DFT results

## LiMgCl2Br (P21/m), (100) surface, 12.5 Å film
PET-OMat-S (machine-learned potential) results
surface energy γ: 0.2 J/m2

## tetragonal LaCr2P2(101) surface (I4/mmm), 7.1 Å film
DFT-LDA results
remark: doubtful: it includes the strain energy of another functional's geometry
surface energy γ: 1.8 J/m2

## tetragonal CaTiIr2Ge(100) surface (I-4m2), 8.1 Å film
r²SCAN results
surface energy γ: 1.5 J/m2

## hexagonal Zr2VFe3(10-10) surface (P6_3/mmc), 13.0 Å film
r²SCAN results
remark: doubtful
surface energy γ: 2.3 J/m2

## monoclinic KBiO2(100) surface (C2/c), 15.9 Å film
GGA-PBEsol results
surface energy γ: 0.5 J/m2

## TiCu4 (Pnma), (001) surface, 19.2 Å film
BEEF-vdW results
remark: doubtful: it includes the strain energy of another functional's geometry
surface energy γ: 1.7 J/m2

## CdHg2Se3 (Cc), (010) surface, 13.0 Å film
r2SCAN+SOC results
remark: doubtful: it includes the strain energy of another functional's geometry
surface energy γ: 0.3 J/m2

## tetragonal Pt2PdCu3(110) surface (P4/mmm), 3.9 Å film
MACE-MPA-0 (machine-learned potential) results
surface energy γ: 1.6 J/m2

## monoclinic BaI2O6(110) surface (C2/c), 12.3 Å film
r2SCAN+D3(BJ)-ATM results
surface energy γ: 0.4 J/m2

## rhombohedral Ti3Ru4Zn(11-20) surface (R-3m), 10.7 Å film
N12 results
remark: doubtful: it includes the strain energy of another functional's geometry
surface energy γ: 2.5 J/m2

## monoclinic Rb2TiBr4I2(010) surface (C2/m), 11.2 Å film
GGA-PBEsol results
surface energy γ: 0.1 J/m2

## hexagonal Zr3PtPd2Al3(10-10) surface (P-62m), 11.9 Å film
PET-OMat-S (machine-learned potential) results
surface energy γ: 1.7 J/m2

## rhombohedral YAu4Zn3(10-10) surface (R-3m), 6.4 Å film
GGA-PBEsol results
surface energy γ: 1.1 J/m2

## tetragonal CoPtCu(100) surface (I4mm), 6.7 Å film
PET-OMat-S (machine-learned potential) results
surface energy γ: 2.0 J/m2

## Sr3BeN2O (P4/mmm), (110) surface, 13.2 Å film
HISS results
remark: doubtful: it includes the strain energy of another functional's geometry
surface energy γ: 0.6 J/m2

## trigonal ordered Cd0.5Hg0.5S(11-20) surface (P3m1), 10.4 Å film
r²SCAN results
remark: doubtful: it includes the strain energy of another functional's geometry
surface energy γ: 0.3 J/m2